Simulation summary

Within DFT (PBEsol), TiTaNi2Al4 intermetallic (space group Pmm2) (-1% strain applied along the [001] axis) is found to have a V/N of 14 Å³ per atom.
Within DFT-LDA, Ru3Si2 (ruthenium silicide) (space group P-3m1) is found to have a formation energy per atom of -0.3 eV/atom.
Within HSEsol, ZnHg3SeTe3 (space group Cm) is found to have a calculated electronic band gap of 0.2 eV.
Within mTASK, Rb2HgSe (rubidium mercury selenide) (space group Fm-3m) is found to have a hole effective mass (harmonic mean over directions) of 1.221 m0.
SnSi9 (space group I-4) was studied in PET-OMAD-S (machine-learned potential), where its V/N equals 21 Å³ per atom.
NaAuS (space group Cmcm) was studied in r2SCAN+D4 (remark: doubtful: it includes the strain energy of another functional's geometry), where its formation energy per atom equals -0.8 eV/atom.
Ca3SeSiC2 (space group Cmmm) was studied in SevenNet-l3i5 (machine-learned potential), where its formation energy per atom equals -0.2 eV/atom.
CuIn intermetallic (space group P63/mmc) (+3% strain applied along the [1-100] axis) was studied in r2SCAN+D3(BJ), where its D(E) averaged from about 0.2 eV below to about 0.2 eV above EF equals 0.404 states/eV per atom, its average vF equals 10.85 10⁵ m/s, its E_strained − E_unstrained equals 1.845 meV per atom and its stress along the uniaxial loading direction (positive for tension) equals 0.883 GPa.
ZrCuGa2 intermetallic (space group P4/nmm) was studied in mBEEF, where its V/N equals 16 Å³ per atom.
Bi4Se4I3Cl (space group Cm) was studied in r2SCAN+D3(BJ), where its lowest Γ-point phonon frequency excluding acoustic modes (imaginary reported as negative) equals 15.94 cm-1.
Within DD-RSH-CAM, AgLiSn2Br6 (silver lithium tin bromide) (space group R3) is found to have a calculated electronic band gap of 4.3 eV.
RbTaF6 (rubidium tantalum fluoride) (space group Fm-3m) was studied in SCAN, where its V/N equals 26 Å³ per atom.
CsKMg2SbAs (space group Imm2) was studied in DFT (PBEsol), where its bulk modulus B equals 20 GPa.
Ag2In intermetallic (space group Cmcm) (+1.5% equibiaxial strain in (001), other strain components zero) was studied in DFT (r2SCAN) (remark: doubtful: the k-mesh, or the interpolation on it, may be too coarse; without LO-TO splitting), where its highest phonon wavenumber at q = 0 (without LO–TO splitting) equals 151 cm-1.
Within DFT (PBEsol), Sr3Ga2SnGe (strontium gallium tin germanide) (space group Imm2) (remark: without LO-TO splitting) is found to have a highest phonon wavenumber at q = 0 (without LO–TO splitting) of 251 cm-1.
Within DFT-LDA, In2AlGaS4 (indium aluminum gallium sulfide) (space group C2) is found to have a V/N of 24 Å³ per atom.
Within HSE06+D3, In2TeS4 (space group C2/m) (biaxial ε∥ = -0.75%, (001) plane) is found to have an a-axis length of 12.48 Å, a lattice constant b of 3.857 Å, a c lattice constant of 9.565 Å, a ρ of 4.244 g/cm³, a mean NN distance of 2.467 Å and a shortest S–neighbor distance in the first coordination shell of 2.395 Å.
Within DFT (PBEsol), Sr2ScBiO6 (strontium scandium bismuth oxide) (space group I4/m) is found to have a calculated electronic band gap of 2.1 eV.
ZrNiAs (space group P63/mmc) was studied in hybrid DFT (HSE06), where its calculated electronic band gap equals 0.0 eV.
Within DFT (r2SCAN), TiIr5P (titanium iridium phosphide) (space group P4/mmm) (lattice fixed to that of TiPt5P) is found to have a D(E) averaged from about 0.2 eV below to about 0.2 eV above EF of 0.524 states/eV per atom.
Within TASK, SeO2 (space group Fdd2) is found to have a calculated lowest direct bandgap of 4.406 eV.
Within hybrid DFT (HSE06), AlInB2P4 (space group Pmm2) (remark: doubtful: it includes the strain energy of another functional's geometry) is found to have a formation energy per atom of -0.1 eV/atom.
Within DFT (PBEsol), YZrFeAl3 intermetallic (space group R3m) is found to have a lowest Γ-point phonon frequency excluding acoustic modes (imaginary reported as negative) of 110.8 cm-1.
ordered Ga0.6Al0.4N (space group I-4m2) was studied in DFT (PBEsol), where its V/N equals 11 Å³ per atom.
LaAgNiZn (space group R3m) was studied in vdW-DF (remark: without LO-TO splitting), where its highest phonon wavenumber at q = 0 (without LO–TO splitting) equals 177 cm-1.
As measured, Mo3C2 (phase not stated) has a formation enthalpy of -64 kJ/mol. Within DFT (PBEsol), Mo3C2 (space group R-3c) is found to have a formation energy per atom of -0.1 eV/atom.
In the lab, CdSe (F-43m) shows a band gap of 1.7 eV (sphalerite, 300 K, direct). Within hybrid DFT (HSE06), zincblende CdSe is found to have a calculated electronic band gap of 1.5 eV.
ilmenite-type SnCaO3 (biaxial ε∥ = +2%, (0001) plane) was studied in DFT (r2SCAN), where its calculated lowest direct bandgap equals 3.642 eV.
Al6P2AsSb3 (space group P3m1) was studied in DFT (PBEsol), where its Voigt–Reuss–Hill shear modulus equals 33.24 GPa, its Hill-averaged Young's modulus equals 85.05 GPa, its C11 equals 112.3 GPa, its C12 equals 43.01 GPa and its C13 equals 33.29 GPa.
Within PET-OMat-S (machine-learned potential), PtNi2Al3 (space group P4/mmm) is found to have a V/N of 13 Å³ per atom.
Within MACE-MPA-0+D3(BJ) (machine-learned potential), Bi3InTl3Ba4As (space group Cm) is found to have a V/N of 37 Å³ per atom.
Within DFT (PBEsol), CoCuO2 delafossite is found to have a C33 of 543.3 GPa, a C44 of 38.28 GPa, a polycrystalline Poisson's ratio ν (Hill average) of 0.346, a longitudinal acoustic velocity (polycrystalline average) of 6.731 km/s, a S-wave velocity of the polycrystalline material of 3.264 km/s and an elastic Debye temperature θD of 512.8 K.